Simulation summary

r2SCAN+rVV10 predicts that the band of the symmetric N-H stretch of weakly hydrogen-bonded NH2 bonded to Si (one mode per cell) at the reacting site after the step N-H* + SiMe3(NMe2) → N-SiMe3* + HNMe2 on Si(100)-(2×1), with one NH2 and one H on each dimer, and every NH2 on the same side of the row (1.2 nm² cell) (remark: not checked against measurements; the product may have lower forms) has an infrared intensity per cell for polarization perpendicular to the surface of 4.5 km/mol.
DFT-PBEsol gives the band of the antisymmetric C-H stretch of CH3 bonded to N (the 3rd highest in wavenumber of 3 such; 3 modes per cell) at the reacting site after the step Hf(NMe2)4 → Hf(NMe2)3* + NMe2* on clean Ir(111) surface (1.0 nm² cell) (remark: not checked against measurements; the product may have lower forms) an infrared intensity per cell for polarization perpendicular to the surface of 16 km/mol.
rev-vdW-DF2 gives the band of the symmetric C-H stretch of CH3 bonded to O (2 modes per cell) at the reacting site after the step O-Hf(OMe)3* + H2S → O-Hf(OMe)2(SH)* + MeOH (earlier: Hf(OMe)4 monomer binds at O-H and loses OMe as MeOH) on OH-terminated α-cristobalite SiO$_2$(101) with 4.9 single Si-OH groups per nm² (1.6 nm² cell) (remark: not checked against measurements; the product may have lower forms) an infrared intensity per cell for polarization perpendicular to the surface of 28 km/mol.
rev-vdW-DF2 gives the band of the skeletal bend at CH bonded to two C and Ru (mixed with the skeletal bend at Ru bonded to five C and four Ta; bend of CH bonded to two C and Ru; the higher in wavenumber of 2 such; 2 modes per cell) at the reacting site after the step RuCp2 → Ru(C5H5)* + C5H5* on bare Ta(110) (1.2 nm² cell) (remark: not checked against measurements; the product may have lower forms) an infrared intensity per cell for polarization perpendicular to the surface of 0.0 km/mol.
DFT-PBEsol predicts that the band of the bend of OH bonded to Ga (the lower in wavenumber of 2 such; one mode per cell) at the reacting site after the step O-GaMe2* + H2O → O-GaMe(OH)* + CH4 (earlier: GaMe3 binds at O-H and loses Me as CH4) on OH-terminated amorphous InGaZnO$_4$ (6.9 OH nm⁻²) (1.2 nm² cell) (remark: not checked against measurements; one small patch, and a learned potential made the glass; the product may have lower forms; rough, from few k-points) has an IR intensity per cell summed over both in-plane directions of 120 km/mol.
r2SCAN+rVV10 predicts that the band of the wag of SH2 bonded to Zn (the 3rd highest in wavenumber of 3 such; one mode per cell) at the reacting site after the step S-H* + MoO2Cl2 → S-MoO2Cl* + HCl on (110) face of zinc-blende ZnS covered with one H$_2$S per outermost zinc atom, with one in three molecules dissociated into SH and H (1.2 nm² cell) (remark: not checked against measurements; the product may have lower forms) has an infrared intensity per cell for polarization perpendicular to the surface of 3.5 km/mol.
r2SCAN+rVV10 predicts that the band of the bend of OH bonded to two Al (the 2nd highest in wavenumber of 3 such; 2 modes per cell) at the reacting site before the step O-H* + SiPh(OMe)3 → O-SiPh(OMe)2* + MeOH on hydroxylated α-Al$_2$O$_3$(0001) surface with 15.3 bridging OH groups per nm² (1.4 nm² cell) (remark: not checked against measurements; less sure, as it couples to atoms that were held) has an infrared intensity per cell for polarization perpendicular to the surface of 4.6 km/mol.
rev-vdW-DF2 predicts that the band of the up-and-down vibration of H bonded to three Mo (mixed with the in-plane vibration of H bonded to three Mo; one mode per cell) at the reacting site before the step Cl* + H* → HCl (earlier: HCl dissociates at a bond to H) on clean Mo(110) surface (1.1 nm² cell) (remark: not checked against measurements) has an infrared intensity per cell for polarization perpendicular to the surface of 0.3 km/mol.
rev-vdW-DF2 gives the band of the C-F stretch of CF bonded to C and two F (one mode per cell) at the reacting site after the step OH* + CF3COOH → O2CCF3* + H2O on hydroxylated m-HfO$_2$($\bar{1}$11) with 2.3 terminal and 2.3 bridging OH groups per nm² (1.3 nm² cell) (remark: not checked against measurements; the product may have lower forms) an infrared intensity per cell for polarization perpendicular to the surface of 36 km/mol.
rev-vdW-DF2 gives the band of the symmetric C-H stretch of CH2 bonded to C and Ru (2 modes per cell) at the reacting site after the step Ru(dmbd)(CO)3 → Ru(dmbd)(CO)2* + CO* (dmbd = 2,3-dimethylbutadiene) on clean Al(111) surface (1.1 nm² cell) (remark: not checked against measurements; the product may have lower forms) an infrared intensity per cell for polarization perpendicular to the surface of 1.8 km/mol.
r2SCAN+rVV10 predicts that the band of the torsion of OH bonded to Ga (5 modes per cell) on (10$\bar{1}$0) face of GaN whose topmost Ga atoms each carry one OH and whose topmost N atoms each carry one H (1.0 nm² cell) (remark: not checked against measurements) has an infrared intensity per cell for polarization perpendicular to the surface of 4.5 km/mol.
r2SCAN+rVV10 gives the band of the skeletal bend at B bonded to two F and Ru (mixed with the Ru-F stretch of F bonded to B and Ru; the higher in wavenumber of 2 such; one mode per cell) at the reacting site before the step F* + BF2* → BF3 (earlier: BF3 dissociates at its bond to F) on clean Ru(0001) surface (1.0 nm² cell) (remark: not checked against measurements) an infrared intensity per cell for polarization perpendicular to the surface of 12 km/mol.
r2SCAN+rVV10 gives the band of the scissor of NH2 bonded to Si (7 modes per cell) at the reacting site before the step N-H* + HfI4 → N-HfI3* + HI on β-Si3N4(0001) with 6.0 NH2 and 6.0 NH per nm² (1.5 nm² cell) (remark: not checked against measurements) an infrared intensity per cell for polarization perpendicular to the surface of 220 km/mol.
DFT-PBEsol gives the band of the O-H stretch of OH bonded to Ga (4 modes per cell) at the reacting site before the step O-H* + SiMe3(NMe2) → O-SiMe3* + HNMe2 on (110) face of GaAs whose topmost Ga atoms each carry one OH and whose topmost As atoms each carry one H (1.4 nm² cell) (remark: not checked against measurements) an infrared intensity per cell for polarization perpendicular to the surface of 40 km/mol.
r2SCAN+rVV10 predicts that the band of the rock of CH3 bonded to N (the highest in wavenumber of 3 such; 3 modes per cell) at the reacting site after the step O-H* + Hf(NMe2)4 → O-Hf(NMe2)3* + HNMe2 on hydroxyl-terminated MgO(111) (bridging OH, 13.1 nm⁻²) (0.9 nm² cell) (remark: not checked against measurements; the product may have lower forms) has an infrared intensity per cell for polarization perpendicular to the surface of 12 km/mol.
DFT-PBEsol gives the band of the antisymmetric deformation of CH3 bonded to Al and Rh (the lower in wavenumber of 2 such; one mode per cell) at the reacting site before the step Cl* + AlMe2* → AlMe2Cl (earlier: AlMe2Cl monomer dissociates at its bond to Cl) on clean Rh(111) surface (1.0 nm² cell) (remark: not checked against measurements) an infrared intensity per cell for polarization perpendicular to the surface of 0.0 km/mol.